Calculated properties

With r2SCAN+rVV10, we obtain for trigonal Cs2Au3As2 (P-3m1, no. 164) a density of 6.92 g/cm³, an energy above competing phases of 41 meV/atom and a cohesive energy of 3.18 eV/atom.